Calculated properties

Ca2CuO2Cl2 (space group I4/mmm) by GGA-PBEsol => formation enthalpy -2.14 eV atom⁻¹